{"formula": "TiN(111), with a full layer of O in the places of the next N, and H on one O in three, carrying the product of O-H* + CoCp(CO)2 → O-Co(CO)2* + CpH", "case": "reaction Co(CO)2* + H2 → Co(CO)(H2)* + CO, 0.93 nm² cell, gas at 10 Pa", "xc": "transition-state theory on optB88-vdW//r2SCAN+rVV10", "remark": "not checked against measurements; the precursor's own reaction is doubtful", "log10 of the reverse rate constant in s⁻¹ at 250 °C": 11.6, "Arrhenius activation energy for desorption of the gaseous product at 250 °C [eV]": 0.26, "log10 k in s⁻¹ for the product desorption step at 250 °C": 11.9, "log10 of the reaction probability per surface collision at 250 °C": -11.6}
{"formula": "bare W(110)", "case": "reaction MoO2Br2 → MoO2Br* + Br* at a full inhibitor layer of butanethiol (bound by BuSH → C4H9S* + ½ H2; 6.1 per nm²), 1.48 nm² cell, gas at 10 Pa", "xc": "transition-state theory on r2SCAN+rVV10", "remark": "not checked against measurements; from a constrained structure, not a true saddle; the inhibitors move aside, over an unknown barrier; the top may be a constrained point on the way into the layer; with estimated vibrations", "log10 of the reverse rate constant in s⁻¹ at 400 °C": -8.7, "log10 of the reaction probability per surface collision at 400 °C": -20.1}